{"formula": "MoS3Se3W2", "case": "2D sheet", "xc": "PBEsol", "me* [m_e]": 0.43}
{"formula": "zinc(II) oxide", "xc": "PBE+D3(BJ)", "min. optical phonon freq. at Γ (imag. as negative) [cm⁻¹]": 87.26}
{"formula": "Cd6S3SeTe2", "sg": "P3m1", "xc": "PET-OMat-S (machine-learned potential)", "min. optical phonon freq. at Γ (imag. as negative) [cm⁻¹]": 15.05}
{"formula": "Hf2SSe3", "sg": "P3m1", "xc": "LDA", "directionally averaged hole effective mass (harmonic mean) [m_e]": 0.240}
{"formula": "Cr2MoN4Nb", "sg": "Pmm2", "xc": "SevenNet-0 (machine-learned potential)", "atomic volume [Å^3/atom]": 9.7}
{"formula": "L1₁-ordered CuPt", "case": "(0001) plane strained biaxially by +2%", "xc": "EAM (force field)", "E_strain [meV per atom]": 10.06, "average in-plane stress (tensile positive) [GPa]": 6.135}
{"formula": "As4S3Se3", "case": "2D sheet", "xc": "PBE", "computed minimum direct band gap [eV]": 1.087}
{"formula": "CTaV", "sg": "P-3m1", "xc": "PBEsol", "formation enthalpy [eV atom⁻¹]": -0.53}
{"formula": "CrMnSi2", "sg": "P2_1", "case": "ε_[010] = +1%, uniaxial", "xc": "SevenNet-l3i5 (machine-learned potential)", "E_strain [meV per atom]": 0.739, "uniaxial tensile stress (negative in compression) [GPa]": 1.974}
{"formula": "O8Ru3W", "sg": "P2/m", "case": "(001) plane strained biaxially by +1.5%", "xc": "PBEsol", "E_strain [meV per atom]": 3.382, "average in-plane stress (tensile positive) [GPa]": 3.685}
{"formula": "cubic perovskite barium ruthenium trioxide", "sg": "Pm-3m", "xc": "r2SCAN", "near-Fermi-level density of states (DOS, window half-width ≈ 0.4 eV) [states/eV per atom]": 0.291, "DOS spin polarization near EF [%]": -42.73, "maximum spin magnetic moment on a single atom [μ_B]": 1.638}
{"formula": "AlGaNP", "sg": "P3m1", "case": "ε_[0001] = +2%, uniaxial", "xc": "LDA", "E_strain [meV per atom]": 4.190, "uniaxial tensile stress (negative in compression) [GPa]": 4.623}
{"formula": "Mo5N7W2", "sg": "P-6m2", "case": "(0001) plane strained biaxially by -2.25%", "xc": "SevenNet-0 (machine-learned potential)", "atomic volume [Å^3/atom]": 10.0}
{"formula": "ZrNbN2", "sg": "P4/mmm", "case": "-3.6% biaxial strain in the (110) plane, other dimensions held", "xc": "SevenNet-l3i5 (machine-learned potential)", "E_strain [meV per atom]": 68.62, "average in-plane stress (tensile positive) [GPa]": -29.48}
{"formula": "hexagonal mercury oxide", "case": "+1.5% uniaxial deformation along [1-100], cell otherwise fixed", "xc": "r²SCAN+D3(BJ)-ATM", "computed minimum direct band gap [eV]": 1.850}
{"formula": "SnTeTi", "sg": "P3m1", "xc": "r2SCAN", "near-Fermi-level density of states (DOS, window half-width ≈ 0.2 eV) [states/eV per atom]": 0.574, "mean Fermi velocity ⟨vF⟩ [10⁵ m/s]": 4.750}